HSE06 run on Ca4K4AsP3 (I4mm, no. 107) finished: energy relative to the composition-weighted average of KCaAs and KCaP in their P4/nmm forms = 0.789 meV/atom